DFT (PBEsol) predicts that Ni (nickel) (remark: doubtful) has an elastic stiffness constant C11 of 312.5 GPa, an elastic stiffness constant C12 of 184.0 GPa, a Hill-averaged Poisson ratio of 0.298 and a polycrystalline longitudinal sound velocity of 6.258 km s⁻¹. When Ni (Fm-3m) is measured, the C11 is 247 GPa (cubic, single crystal, 298 K), the C12 is 150 GPa (fcc, single crystal, 300 K), the Poisson's ratio is 0.31 (293 K) and the longitudinal speed of sound is 5.63 km/s (polycrystal, 293 K). MACE-MPA-0 (machine-learned potential) gives ScB4N5 (R3m) an elastic stiffness constant C11 of 546.6 GPa, an elastic stiffness constant C12 of 172.6 GPa, an elastic stiffness constant C13 of 149.3 GPa, an elastic stiffness constant C33 of 622.8 GPa and an elastic stiffness constant C44 of -294.9 GPa. PET-OMat-S (machine-learned potential) gives intermetallic Be3MnAu3Ag (R3) an elastic stiffness constant C11 of 132.7 GPa, an elastic stiffness constant C12 of 151.3 GPa, an elastic stiffness constant C13 of 87.31 GPa, an elastic stiffness constant C33 of 191.2 GPa, an elastic stiffness constant C44 of 30.00 GPa and an ω_max(Γ) of the simulation cell of 453.8 1/cm. MACE-MPA-0 (machine-learned potential) predicts that intermetallic Cd7Sn (P4/mmm) has an elastic stiffness constant C11 of 53.22 GPa, an elastic stiffness constant C12 of 32.63 GPa, an elastic stiffness constant C13 of 32.50 GPa, an elastic stiffness constant C33 of 52.13 GPa and an elastic stiffness constant C44 of -2.49 GPa. PET-OMat-S (machine-learned potential) predicts that NdBC (I4mm) has an elastic stiffness constant C11 of 147.8 GPa, an elastic stiffness constant C12 of 49.01 GPa, an elastic stiffness constant C13 of 9.12 GPa, an elastic stiffness constant C33 of 303.8 GPa and an elastic stiffness constant C44 of -16.19 GPa. PET-OMAD-S (machine-learned potential) gives AgBS2 (R3m) an elastic stiffness constant C11 of 66.74 GPa, an elastic stiffness constant C12 of 67.94 GPa, an elastic stiffness constant C13 of 70.94 GPa, an elastic stiffness constant C33 of 234.4 GPa and an elastic stiffness constant C44 of 16.72 GPa. SevenNet-0 (machine-learned potential) gives K5NCl2 (P4/mmm) an elastic stiffness constant C11 of 16.72 GPa, an elastic stiffness constant C12 of 10.03 GPa, an elastic stiffness constant C13 of 9.93 GPa, an elastic stiffness constant C33 of 16.31 GPa and an elastic stiffness constant C44 of 0.10 GPa. SevenNet-l3i5 (machine-learned potential) predicts that GaAl2B2N5 (R3m) has an elastic stiffness constant C11 of 179.8 GPa, an elastic stiffness constant C12 of 404.3 GPa, an elastic stiffness constant C13 of 107.3 GPa, an elastic stiffness constant C33 of 566.5 GPa and an elastic stiffness constant C44 of 79.80 GPa. SevenNet-0 (machine-learned potential) gives intermetallic TiFeCoNi (P4mm) an elastic stiffness constant C11 of 131.6 GPa, an elastic stiffness constant C12 of 155.9 GPa, an elastic stiffness constant C13 of 146.8 GPa, an elastic stiffness constant C33 of 285.2 GPa and an elastic stiffness constant C44 of 52.88 GPa. DFT (PBEsol) gives zinc blende lead sulfide (remark: doubtful: the cell is unstable against strain in DFT) an elastic stiffness constant C11 of 40.65 GPa, an elastic stiffness constant C12 of 38.44 GPa and an elastic stiffness constant C44 of -8.16 GPa. SevenNet-l3i5+D3(BJ) (machine-learned potential) gives Cs2CaH2Cl2 (P4/mmm) (remark: doubtful: the cell is unstable against strain in DFT) an elastic stiffness constant C11 of 36.41 GPa, an elastic stiffness constant C12 of 21.07 GPa, an elastic stiffness constant C13 of 0.84 GPa, an elastic stiffness constant C33 of 17.68 GPa and an elastic stiffness constant C44 of -1.48 GPa. MACE-MPA-0 (machine-learned potential) predicts that Ba2SnSi2O8 (P4bm) has an elastic stiffness constant C11 of 168.8 GPa, an elastic stiffness constant C12 of 85.68 GPa, an elastic stiffness constant C13 of 43.44 GPa, an elastic stiffness constant C33 of 92.26 GPa and an elastic stiffness constant C44 of -246.6 GPa.